First-principles data

[CCSD(T)//PBE0-D3(BJ)] gas-phase reaction SeMe(SH) → SeMe + SH (remark: not checked against measurements): enthalpy of bond dissociation at 298 K = 232.6 kJ mol⁻¹
[PBE0-D3(BJ)] gas-phase reaction IrCp(C2H4)(CO) → IrCp(C2H4) + CO (remark: not checked against measurements): enthalpy of bond dissociation at 298 K = 268.7 kJ mol⁻¹, entropy of reaction, ΔS_rxn (T = 298 K, P = 1 bar) = 159 J/(mol K)